According to DFT-PBEsol, RuPdGeSi (Pmn21) has an incompressibility of 192 GPa. At the PET-OMat-S (machine-learned potential) level, Sc3ZnGa3Ge2 (P-62m) shows an incompressibility of 78 GPa. According to DFT (r2SCAN), PdPt₃Si₄ (Pm, #6) has an incompressibility of 183 GPa. According to PET-OMat-S (machine-learned potential), Sn₉Ge₃Si₈ (C2, #5) has an incompressibility of 52 GPa. According to rVV10, ZrNbSe4 (P2/m) has an incompressibility of 40 GPa. At the DFT-PBEsol level, SrMg2Rh2 (I4/mmm) shows an incompressibility of 70 GPa. According to MACE-MPA-0 (machine-learned potential), BaIrGaO₆ (P312, #149) has an incompressibility of 74 GPa. According to PET-OMat-S (machine-learned potential), Hf₂Nb₄C₃ (C2/m, #12) has an incompressibility of 174 GPa. According to rVV10, ZrTiSnS₆ (R3, #146) has an incompressibility of 36 GPa. At the DFT (r2SCAN) level, MgCo₂As₂ (Fmmm, #69) (remark: doubtful) shows an incompressibility of 116 GPa. At the PET-MAD-S 1.6 (machine-learned potential) level, WIr₈ (I4/mmm, #139) shows an incompressibility of 277 GPa. At the DFT-PBEsol level, TaNbPd₄ (Cmmm, #65) (remark: doubtful: it relaxed to a cell whose proportions differ from the given one's by over 8%) shows an incompressibility of 225 GPa. At the DFT-PBEsol level, TiAuIn (Cmcm, #63) shows an incompressibility of 130 GPa. At the DFT-PBEsol level, Nb₁₁Mo (Cmmm, #65) shows an incompressibility of 188 GPa. According to PET-OMat-S (machine-learned potential), TiNbCo₂Cu (Pmc2₁, #26) has an incompressibility of 165 GPa. According to PET-OMAD-S (machine-learned potential), Mg3CdTa4Cu16 (P-43m) has an incompressibility of 140 GPa. At the DFT-PBEsol level, Sc₆BiSb₂Se₃ (C2/m, #12) shows an incompressibility of 78 GPa. According to MACE-MPA-0 (machine-learned potential), Al₅P₂AsSb₂ (R3m, #160) has an incompressibility of 72 GPa. At the PET-OMat-S (machine-learned potential) level, Y₆CoSb₂ (P6̄2m, #189) shows an incompressibility of 58 GPa. According to MACE-MPA-0 (machine-learned potential), Rb₄Cd₄O₂Se₃S (P1, #1) has an incompressibility of 22 GPa. At the DFT-PBEsol level, PtNiRu₂ (P4mm, #99) shows an incompressibility of 293 GPa. According to EAM (force field), Ti2PtAl3 (P63/mmc) (remark: doubtful: it relaxed to a cell whose proportions differ from the given one's by over 8%) has an incompressibility of 99 GPa. At the MACE-MPA-0 (machine-learned potential) level, SnC₇ (P4̄3m, #215) shows an incompressibility of 215 GPa. According to DFT-PBEsol, Sr₃CaPd₄Ag₄ (Pmm2, #25) has an incompressibility of 79 GPa. According to DFT-PBEsol, CoCrP₂ (P2₁/m, #11) has an incompressibility of 219 GPa. According to MACE-MPA-0 (machine-learned potential), Co₂PtNi₄ (Imm2, #44) has an incompressibility of 216 GPa. At the DFT-PBEsol level, LaCu2P2 (P4/nmm) shows an incompressibility of 119 GPa. At the PET-OMat-S (machine-learned potential) level, Pd₃CuZn (Cmcm, #63) shows an incompressibility of 148 GPa. At the DFT-PBEsol level, Rh3Ni (Pm-3m) shows an incompressibility of 270 GPa. According to MACE-MPA-0 (machine-learned potential), Fe₅Si₂Ge (I4/mmm, #139) has an incompressibility of 221 GPa. According to DFT-PBEsol, La₂PdN₂ (I4/mmm, #139) has an incompressibility of 120 GPa. At the PET-OMAD-S (machine-learned potential) level, Sc₅AsSe₄ (Immm, #71) shows an incompressibility of 91 GPa.